According to r2SCAN meta-GGA, a Sc atom occupying a Ta lattice site in CGaTa₂ MAX phase (No. 194) (1 in 16) has a DOS within ~0.4 eV of EF of 0.325 states/eV per atom.

According to HSE06 hybrid DFT, Y3PdAuAgIn3 (P3) has a DOS within ~0.4 eV of EF of 0.367 states/eV per atom.